Computed values

Task: estimate the HSE06 hybrid DFT result for hydrogen interstitial close to the amorphous HfO2/amorphous In2O3 interface (depth of 2.1 Å in amorphous In2O3 from interface 2, 1 O neighbor(s) in charge state +1, 1 In neighbor(s) in charge state -1, E_F = E_VBM of a-In2O3, referenced to molecular H2) (remark: one site in one model; includes a wider rearrangement of the stack; not converged with the cell's size; its depth differs with its charge; not checked against measurements).
Answer: ΔE_f, charge state -1 4.04 eV

Task: estimate the HSE06 (relaxed in HSE06) result for interstitial O in amorphous In-Zn oxide (In:Zn = 1:2) (at a site where it rests at charge 0 as a peroxide ion, with O bonded to In at 2.18 Å, In at 2.23 Å, In at 2.32 Å, and O bonded to Zn at 2.02 Å, Zn at 2.05 Å, Zn at 2.27 Å, Fermi level at the conduction band minimum, against ½O2) (remark: a learned potential made the glass; not checked against measurements, and a related check on crystals missed; one site in one model; includes a lasting rearrangement of the glass; a lower form of another sort isn't counted).
Answer: ΔE_f (charge -1) 0.59 eV

Task: estimate the RPBE//rev-vdW-DF2 result for SiI2OH on Si-terminated tetragonal WSi2(112) (remark: the same calculation in rev-vdW-DF2 missed its lab check; some starts fell apart, so it may be short-lived).
Answer: formation energy relative to H2O(g), SiH4(g), HI(g) and H2(g) -2.34 eV

Task: estimate the DD-PBE0 result for oxygen interstitial defect in a-Ga-Zn-O, Ga/Zn = 2/1 (site that forms a peroxide in charge state 0, with O–Ga bond lengths of 2.06 and 2.22 Å for one O and 1.95 and 2.08 Å for the other, E_F at the CBM, referenced to ½O2) (remark: a learned potential made the glass; not checked against measurements, and a related check on crystals missed; one site in one model).
Answer: ΔE_f (charge 0) 1.31 eV and ΔE_f (charge -2) -2.67 eV

Task: estimate the optB88-vdW//rev-vdW-DF2 result for Mo(NH)F3(ads) on β-Mo2N(001) (Mo/N-term.) (remark: the same calculation in rev-vdW-DF2 missed its lab check).
Answer: reaction energy to form it from solid molybdenum and gaseous HF, NH3 and H2 -5.07 eV

Q: What does HSE06 (relaxed in HSE06) give for interstitial F in a non-crystalline In-Ga-Zn mixed oxide (In:Ga:Zn = 3:1:1 by moles of metal) (site of a threefold-coordinated fluoride anion at charge -1, F–In distances of 2.23, 2.35 and 2.52 Å, Fermi energy at the conduction band edge, with respect to ½F2) (remark: a learned potential made the glass; not checked against measurements; one site in one model)?
A: The ΔE_f (charge -1) is -2.99 eV.

Q: What does rev-vdW-DF2 give for Al(CH3)2_ads on molybdenum (111) (remark: this method missed its lab check)?
A: The ΔE_f (vs. Al(s), CH4(g), H2(g)) is -1.08 eV.

Q: What does r2SCAN meta-GGA give for interstitial Cl in amorphous In-Ga-Zn oxide (In:Ga:Zn = 2:3:1) (at a site where it rests at charge -1 as a chloride ion, with Cl bonded to In at 2.56 Å, In at 2.74 Å, Fermi level at the conduction band minimum, against ½Cl2) (remark: a learned potential made the glass; not checked against measurements; one site in one model; includes a lasting rearrangement of the glass)?
A: The ΔE_f (charge -1) is -0.72 eV.